Calculated properties

crystal & space group & theory & result \\
\hline
Co2Cu5Ni5 & C2/m & r2SCAN meta-GGA & atomic volume 11 Å^3/atom \\
Ta16Cu2Au2AlGa3 & I422 & r2SCAN meta-GGA & lattice parameter a 8.955 angstrom; c lattice constant 10.17 angstrom; theoretical density 14.88 g cm⁻³; mean nearest-neighbor separation 2.613 angstrom; min. Al–1NN distance 2.516 angstrom; largest Al–ligand distance in the first coordination shell 2.697 angstrom \\